Simulation summary

Q: What does RPBE ΔSCF on r2SCAN+rVV10 geometries give for a P atom (in PH2; bonded to 2 H, and to 2 Ir of the surface) of reacted PH3 (split into PH2 (on Ir) and H (on Ir)) on clean Ir(111) (adsorption density 0.98 nm⁻²) (remark: its lab check passed, but had no case like this; other products may be lower)?
A: The P 2p3/2 binding energy (referenced to the Fermi level, calibrated to one measured line) is 129.96 eV.

Task: estimate the PBEsol ΔSCF on r2SCAN+rVV10 geometries result for a surface P atom (bonded to 3 In; level with the surface's top heavy atom; one of 6 alike) of bare InP(110).
Answer: P 2p3/2 XPS binding energy on the vacuum scale with single-line experimental calibration 133.35 eV and P 2p3/2 CLS relative to the substrate component -0.16 eV

Task: estimate the PBEsol ΔSCF on r2SCAN+rVV10 geometries result for a P atom (in PH2; bonded to 2 H, and to Si of the surface) of reacted PH3 (split into PH2 (on Si) and H (on N)) on clean β-Si3N4(0001) slab (adsorption density 0.67 nm⁻²) (remark: its lab check passed, but had no case like this; the surface is metastable, as it has a lower form; other products may be lower).
Answer: P 2p3/2 XPS peak position on a binding-energy scale zeroed at the adsorbate-free surface's vacuum level and calibrated with one measured line 135.01 eV